First-principles data

| Compound | Space group | System | Functional | Remark | Result |
|---|---|---|---|---|---|
| titanium vanadium molybdenum oxide (TiVMo2O6) | R3 | +2.4% (0001) biaxial strain | vdW-DF-C09 | doubtful | density of states within about 0.2 eV of the Fermi level 0.554 states/eV per atom; spin polarisation near the Fermi level -39.10 %; largest spin moment on one atom 1.453 μB |
| intermetallic TaAu4 | I4/m | - | PBEsol | - | density of states within about 0.2 eV of the Fermi level 0.726 states/eV per atom; shear modulus (Hill average) 30.63 GPa; Young's modulus (Hill average) 87.37 GPa; elastic constant C11 234.9 GPa; elastic constant C12 188.1 GPa; elastic constant C13 175.7 GPa |
| NiAs-type AlAs | - | +1% [0001] uniaxial strain | AM05 | - | density of states within about 0.2 eV of the Fermi level 0.216 states/eV per atom; mean Fermi velocity 6.387 10⁵ m/s; energy relative to the unstrained cell 0.315 meV/atom; uniaxial stress, positive in tension 0.901 GPa |
| zirconium oxide (ZrO) | P4/nmm | - | PBEsol | - | density of states within about 0.2 eV of the Fermi level 0.253 states/eV per atom; mean Fermi velocity 5.111 10⁵ m/s |
| intermetallic CaPd2AgZn2 | P-3m1 | - | PBEsol | - | density of states within about 0.2 eV of the Fermi level 0.404 states/eV per atom; shear modulus (Hill average) 28.16 GPa; Young's modulus (Hill average) 75.05 GPa; elastic constant C11 159.9 GPa; elastic constant C12 95.02 GPa; elastic constant C13 49.49 GPa |
| Ti3STe5 | P3m1 | on the lattice of Hf3STe5 | HSE06 | - | density of states within about 0.2 eV of the Fermi level 0.235 states/eV per atom |
| Ni2AuSi | P4/mmm | - | HSE06 | - | density of states within about 0.2 eV of the Fermi level 0.342 states/eV per atom; mean Fermi velocity 6.100 10⁵ m/s; shear modulus (Hill average) 53.54 GPa; Young's modulus (Hill average) 147.4 GPa; elastic constant C11 288.4 GPa; elastic constant C12 109.5 GPa |
| anti-ThCr2Si2-type BiEr2O2 | - | - | PBEsol | - | density of states within about 0.2 eV of the Fermi level 2.287 states/eV per atom; spin polarisation near the Fermi level -94.40 %; largest spin moment on one atom 2.711 μB |
| Zr2NbPd | P4/mmm | - | SCAN | - | density of states within about 0.2 eV of the Fermi level 0.789 states/eV per atom; mean Fermi velocity 4.172 10⁵ m/s |
| STeTi | C2/m | - | rVV10 | - | density of states within about 0.2 eV of the Fermi level 0.350 states/eV per atom |
| MoSe3TeV | P3m1 | in the TaMoSe3Te lattice | r2SCAN | - | density of states within about 0.2 eV of the Fermi level 0.140 states/eV per atom; spin polarisation near the Fermi level 56.81 %; largest spin moment on one atom 1.194 μB |
| Ti2InZn | P4/mmm | - | WC | - | density of states within about 0.2 eV of the Fermi level 1.063 states/eV per atom; mean Fermi velocity 2.393 10⁵ m/s |
| intermetallic Ta2W2Cu | C2/m | - | PBEsol | - | density of states within about 0.2 eV of the Fermi level 0.848 states/eV per atom; shear modulus (Hill average) 75.57 GPa; Young's modulus (Hill average) 204.2 GPa; Poisson's ratio (Hill average) 0.351; longitudinal speed of sound in a polycrystal 4.446 km/s; transverse speed of sound in a polycrystal 2.131 km/s |
| indium carbide (In2C) | P6_3/mmc | - | r2SCAN | - | density of states within about 0.2 eV of the Fermi level 0.059 states/eV per atom |
| intermetallic Ag4CuIn | P3m1 | - | HSEsol | - | density of states within about 0.2 eV of the Fermi level 0.215 states/eV per atom |
| hafnium titanium vanadium nitride (HfTiVN3) | P3m1 | +1.6% (0001) biaxial strain | WC | - | density of states within about 0.2 eV of the Fermi level 0.522 states/eV per atom; energy relative to the unstrained cell 7.124 meV/atom; mean in-plane stress, positive in tension 6.966 GPa |
| intermetallic LiPd2In | Fm-3m | - | HSE06 | - | density of states within about 0.2 eV of the Fermi level 0.358 states/eV per atom; mean Fermi velocity 8.897 10⁵ m/s |
| intermetallic Ti2RhAl5 | Cmmm | - | rev-vdW-DF2 | - | density of states within about 0.2 eV of the Fermi level 0.583 states/eV per atom |
| ordered Sn0.5Ge0.25Si0.25 | C2 | +2.4% [100] uniaxial strain | PBEsol+SOC | - | density of states within about 0.2 eV of the Fermi level 0.032 states/eV per atom |
| lanthanum tin oxide (La3SnO) | Pm-3m | -0.8% (001) biaxial strain | PBEsol | - | density of states within about 0.2 eV of the Fermi level 0.947 states/eV per atom; energy relative to the unstrained cell 1.605 meV/atom; mean in-plane stress, positive in tension -1.325 GPa |
| LaOs2Al2B | P4/mmm | - | vdW-DF | - | density of states within about 0.2 eV of the Fermi level 0.350 states/eV per atom |
| intermetallic TiMo3 | P4/nmm | - | r2SCAN | doubtful | density of states within about 0.2 eV of the Fermi level 0.659 states/eV per atom |
| barium indium oxide (Ba3InO) | Pm-3m | - | LDA | - | density of states within about 0.2 eV of the Fermi level 0.912 states/eV per atom; shear modulus (Hill average) 19.78 GPa; Young's modulus (Hill average) 51.06 GPa; elastic constant C11 68.06 GPa; elastic constant C12 27.03 GPa; elastic constant C44 19.30 GPa |
| TaAu5 | Cmmm | - | r2SCAN | - | density of states within about 0.2 eV of the Fermi level 0.659 states/eV per atom |
| Ge2NbSb2Zr | P4mm | -3% (001) biaxial strain | rev-vdW-DF2 | - | density of states within about 0.2 eV of the Fermi level 0.288 states/eV per atom; energy relative to the unstrained cell 26.67 meV/atom; mean in-plane stress, positive in tension -7.118 GPa |
| intermetallic Sr2NaLaIr | P4/mmm | in the Sr2CaLaIr lattice | PBEsol | - | density of states within about 0.2 eV of the Fermi level 0.596 states/eV per atom; Drude plasma energy (mean over directions) 2.868 eV; Drude plasma energy (in the basal plane) 2.863 eV; Drude plasma energy (along c) 2.878 eV; resistivity times mean free path, ρλ (mean over directions) 29.01 10⁻¹⁶ Ω m²; resistivity times mean free path, ρλ (in the basal plane) 29.03 10⁻¹⁶ Ω m² |
| intermetallic Ir2CuZn5 | I4/mmm | in the Ni2CuZn5 lattice | LDA | - | density of states within about 0.2 eV of the Fermi level 0.368 states/eV per atom |
| intermetallic Sr2CaMg3 | P4/mmm | - | BLYP | - | density of states within about 0.2 eV of the Fermi level 0.837 states/eV per atom |
| Ru | Fmm2 | - | LAK | - | density of states within about 0.2 eV of the Fermi level 0.801 states/eV per atom; mean Fermi velocity 5.776 10⁵ m/s; energy relative to the hcp structure 103.1 meV/atom |
| lutetium zirconium nitride (Lu2ZrN3) | P-3m1 | - | BLYP | - | density of states within about 0.2 eV of the Fermi level 0.187 states/eV per atom |
| intermetallic Sc2IrCo | Fm-3m | - | r2SCAN | - | density of states within about 0.2 eV of the Fermi level 0.346 states/eV per atom; mean Fermi velocity 5.248 10⁵ m/s; spin polarisation near the Fermi level 12.67 %; largest spin moment on one atom 1.307 μB |
| intermetallic La3Ga2 | I4/mmm | - | PBEsol | - | density of states within about 0.2 eV of the Fermi level 1.064 states/eV per atom; elastic constant C11 46.05 GPa; elastic constant C12 48.56 GPa; elastic constant C13 34.56 GPa; elastic constant C33 41.10 GPa; elastic constant C44 28.07 GPa |